When cleavage fracture along a (111) sheet of Cu_i defects in elemental silicon (Si) (Fd-3m, cubic) (Γ_Cu = 1.95 nm⁻² (1 per 4 primitive 2D cells), cell charge q = 0, cleaved between atomic planes spaced by 2.36 Å) is calculated with r2SCAN (remark: not checked against measurements; may depend on the slab's thickness; less certain, as the guest may lift the face's reconstruction), the change in relaxed work of separation per Cu atom (bulk-to-surface segregation energy, negative if embrittling) is -1.48 eV and the relative change in relaxed cleavage energy compared with the pristine crystal is -15.3 %.
We ran PBEsol on rescaled r2SCAN geometries on brittle cleavage along a (001) sheet of Cu solutes occupying Mo lattice sites in moly disilicide (MoSi2) (I4/mmm, tetragonal) (C11b-type structure, Cu coverage 2.44 nm⁻² (1 per 4 in-plane primitive cells), neutral supercell, cut across a 1.33 Å interplanar gap, both faces Si-terminated) (remark: not checked against measurements) and found that its change in relaxed work of separation per Cu atom (bulk-to-surface segregation energy, negative if embrittling) is -2.06 eV, its relative change in relaxed cleavage energy compared with the pristine crystal is -15.4 % and its relaxed cleavage energy (sum over both faces) is 4.46 J m⁻².